## aqueous cleavage of the Sn-O bond of Sn(OH)3-OSn(OH)3 (a cluster model of SnO2) by oxalic acid, 3 further explicit waters, etchant at 1 mol/L, a path on which the metal first binds the new group
ωB97M-V/SMD//B3LYP-D4 results
remark: this method missed its lab check; includes the metal's uptake of water; the metal may hold too few waters; forms with a further bridge, which can be much lower, were left out
Gibbs free energy of the third intermediate (bond intact, new non-water ligand on the metal) relative to the separated reactants at 25 °C: -154.5 kJ mol⁻¹
Gibbs energy ΔG of the post-reactive complex relative to the reactants at infinite separation (25 °C): -108.0 kJ mol⁻¹

## aqueous H2O2/H3O⁺ oxidation of the Ga-P bond in the GaP model cluster Ga(OH)2(H2O)-PH2, 3 further explicit waters, etchant at 1 mol/L, its parts already together, multistep oxidation
PBE0-D3(BJ)/SMD//B3LYP-D4 results
remark: this method missed its lab check; includes the metal's uptake of water; the metal may hold too few waters
Gibbs energy of the third intermediate relative to the separated reactants (with the bond whole and a new group other than water on the metal after the oxidant has split, 25 °C): -361.5 kJ/mol
fourth transition-state free energy with respect to infinitely separated reactants (2 hydrogen transfers, 25 °C): -351.0 kJ mol⁻¹
Gibbs energy of the fourth intermediate relative to the separated reactants (with the bond whole and a new group other than water on the metal after the oxidant has split, 25 °C): -356.6 kJ/mol
Gibbs free energy at 25 °C of the fifth transition structure (breaking Ga–P bond) referenced to the infinitely separated reactants: -339.9 kJ mol⁻¹
Gibbs energy ΔG of the post-reactive complex relative to the reactants at infinite separation (25 °C): -375.2 kJ mol⁻¹

## reaction of aqueous OH⁻ with the arsenic-doped oxide model cluster SiF3-OAs(OH)2 that breaks the Si–O bond, 3 further explicit waters, etchant at 1 mol/L, associative path
PBE0-D3(BJ)/SMD//B3LYP-D4 results
remark: this method missed its lab check
ΔG(INT3, adduct) vs. separated reactants at 25 °C: -28.7 kJ mol⁻¹
Gibbs free energy change from the separated reactants to the fourth intermediate (an adduct) at 25 °C: -8.6 kJ mol⁻¹
Gibbs energy ΔG of the post-reactive complex relative to the reactants at infinite separation (25 °C): -65.4 kJ mol⁻¹

## cleavage of the Ge–O bond by NH3 in water for the Ge(OH)3-OSiH3 cluster model of oxidized SiGe, 3 further explicit waters, etchant at 1 mol/L, associative path
LC-ωPBE-D3(BJ)/SMD//B3LYP-D4 results
remark: this method missed its lab check
ΔG(INT3, adduct) vs. separated reactants at 25 °C: 55.9 kJ mol⁻¹
Gibbs energy ΔG of the post-reactive complex relative to the reactants at infinite separation (25 °C): 21.3 kJ mol⁻¹

## Si–Si bond breaking by F⁻ attack on SiHF2-SiH3 in water (cluster model for Si), 3 further explicit waters, etchant at 1 mol/L, associative path
LC-ωPBE-D3(BJ)/SMD//B3LYP-D4 results
remark: this method missed its lab check
ΔG(isolated reactants → IM3) at 25 °C (bond broken and new group on the center in IM3): 49.6 kJ mol⁻¹
Gibbs energy ΔG of the post-reactive complex relative to the reactants at infinite separation (25 °C): -116.5 kJ mol⁻¹

## the aqueous cleavage of the Si-N bond of Si(NH2)3-N(SiH3)2 (a cluster model of silicon nitride) by acid hydrolysis with H3O⁺, 3 further explicit waters, etchant at 1 mol/L, associative path
PBE0-D3(BJ)/SMD//B3LYP-D4 results
remark: this method missed its lab check
ΔG(INT3, adduct) vs. separated reactants at 25 °C: -93.9 kJ mol⁻¹
Gibbs free energy change from the separated reactants to the fourth intermediate (an adduct) at 25 °C: -25.6 kJ mol⁻¹
Gibbs free energy of TS5 (H transfer) relative to the separated reactants at 25 °C: -20.2 kJ mol⁻¹
ΔG for forming the fifth intermediate, an adduct, from the separate reactants at 25 °C: -29.1 kJ mol⁻¹
free energy of the sixth transition state (Si-N bond breaking) relative to the isolated reactants at 25 °C: -22.0 kJ mol⁻¹
Gibbs energy ΔG of the post-reactive complex relative to the reactants at infinite separation (25 °C): -103.9 kJ mol⁻¹

## F⁻ attack on a Si(OSiH3)2F-OSiH3 cluster representing SiO2 with Si–O bond rupture in aqueous medium, 3 further explicit waters, etchant at 1 mol/L, associative path
PBE0-D3(BJ)/SMD//B3LYP-D4 results
remark: this method missed its lab check
ΔG(INT3, adduct) vs. separated reactants at 25 °C: 67.1 kJ mol⁻¹
free energy of the Si–O bond-breaking transition state TS4 relative to the isolated reactants at 25 °C: 70.1 kJ mol⁻¹
Gibbs energy ΔG of the post-reactive complex relative to the reactants at infinite separation (25 °C): 23.4 kJ mol⁻¹